Calculated properties

Formula & Symmetry & System & Method & Remark & Result & expt. \\
\hline
tetragonal La$_2$RhCuC & P4/mmm & - & GGA-PBEsol & - & cell volume per atom 21.0 Å³/atom & - \\
rhombohedral Ba$_3$Mg$_3$Sb$_2$AsH$_3$ & R3 & - & r²SCAN & - & softest optical mode frequency at q = 0 (negative if unstable) 67.59 1/cm & - \\
orthorhombic caesium peroxide & Cmce & +0.75% uniaxial deformation along [010] & HSE & - & calculated band gap 3.27 eV & - \\
monoclinic aluminium orthophosphate & P2$_1$ & - & HSE & - & calculated band gap 7.33 eV & AlPO4 (phase not stated): optical gap = 8.1 eV \\
tetragonal ordered Hf$_{0.5}$Zr$_{2.5}$Rh$_2$Cu & I4mm & - & r²SCAN & - & lattice constant a 4.666 Å; lattice constant c 19.23 Å; crystal density 9.308 g/cc; average nearest-neighbor distance ⟨d$_{NN}$⟩ 2.811 Å; shortest bond length from Cu to its first coordination sphere 2.784 Å; longest center-to-vertex distance in the Cu coordination polyhedron 3.299 Å & - \\
rutile vanadium(IV) oxide & P4$_2$/mnm & at the lattice parameters of CrO$_2$ & PBEsol+DMFT & - & calculated band gap 0.00 eV & unstrained VO2 (monoclinic): band gap = 0.7 eV (semiconducting phase below 68 C) \\
orthorhombic Ba$_2$WO$_5$ & Pnma & +1.2% uniaxial deformation along [100] & GGA-PBEsol & - & cell volume per atom 15.1 Å³/atom & - \\
orthorhombic ordered AlP$_{0.5}$As$_{0.25}$Sb$_{0.25}$ & Pmm2 & - & GGA-PBEsol & - & softest optical mode frequency at q = 0 (negative if unstable) 67.03 1/cm & - \\
orthorhombic ordered Ac$_2$NOBr$_{0.5}$Cl$_{0.5}$ & C222 & - & SevenNet-0 (machine-learned potential) & - & maximum zone-centre vibrational frequency of the computational cell 493.9 1/cm & - \\
orthorhombic TiNb$_2$ & Cmcm & - & r²SCAN & without LO-TO splitting & top zone-centre optical mode 213 1/cm & - \\
hexagonal Ti$_2$RhC & P6$_3$/mmc & - & MACE-MPA-0 (machine-learned potential) & - & elastic constant C$_{44}$ 41.88 GPa; Hill-averaged Poisson ratio 0.336; v$_L$ (polycrystal) 6.264 km/s; v$_t$ (polycrystal) 3.112 km/s; θ$_D$ from elastic constants 444.9 K & - \\
rhombohedral YTlS$_2$ & R$\bar{3}$m & - & PET-OMAD-S (machine-learned potential) & - & cell volume per atom 25.0 Å³/atom & - \\
monoclinic ordered Mg$_{0.6}$Zn$_{0.4}$O & C2/m & under biaxial strain of -0.75% in the (010) plane & r2SCAN+D3(BJ) & - & elastic strain energy 1.285 meV/atom; average in-plane stress (σ$_{xx}$ + σ$_{yy}$)/2 (tensile > 0) -2.963 GPa & - \\
orthorhombic Zr$_2$NbVN$_4$ & Pmm2 & - & GGA-PBEsol & - & softest optical mode frequency at q = 0 (negative if unstable) 135.1 1/cm; λ$_{ep}$ 0.522; mean free path of electrons at 300 K 3.338 nm & - \\
rhombohedral ScAuS$_2$ & R$\bar{3}$m & - & PET-MAD-S 1.6 (machine-learned potential) & - & cell volume per atom 22.8 Å³/atom & - \\
cubic HfTiMoZn & F$\bar{4}$3m & - & HSE & - & softest optical mode frequency at q = 0 (negative if unstable) 159.7 1/cm & - \\
Ta2Mo3 & R-3m & - & HSE & - & calculated band gap 0.00 eV & - \\
monoclinic Ga$_2$GeTe$_4$ & C2/m & - & MACE-MPA-0 (machine-learned potential) & - & bulk elastic modulus 25 GPa & - \\
monoclinic TiTaC & P2$_1$/m & - & r²SCAN & - & DOS near E$_F$ (about ±0.2 eV) 0.708 states/eV per atom; directionally averaged bare plasma frequency 3.266 eV; product of resistivity and electron mean free path, averaged over directions 14.72 10⁻¹⁶ Ω m² & - \\
Mo3Zn & Pm-3n & - & r²SCAN & - & enthalpy of formation 0.03 eV per atom & - \\
HfTi2SiC4 & P3m1 & - & GGA-PBEsol & - & elastic constant C$_{13}$ 135.2 GPa; elastic constant C$_{33}$ 207.6 GPa; elastic constant C$_{44}$ 48.89 GPa; Hill-averaged Poisson ratio 0.354; v$_L$ (polycrystal) 6.585 km/s; v$_t$ (polycrystal) 3.129 km/s & - \\
monoclinic ordered CaHf$_{0.5}$Zr$_{0.5}$O$_3$ & C2/m & - & r2SCAN+D3(BJ) & - & cell volume per atom 12.4 Å³/atom & - \\
cubic TiV$_2$Mo & Fm$\bar{3}$m & - & rSCAN & - & DOS near E$_F$ (about ±0.2 eV) 1.696 states/eV per atom; ⟨v$_F$⟩ 3.653 10⁵ m/s & - \\
monoclinic ordered Mg$_{0.5}$Zn$_{0.25}$Cd$_{0.25}$Te & Pm & - & SevenNet-l3i5 (machine-learned potential) & - & bulk elastic modulus 36 GPa & - \\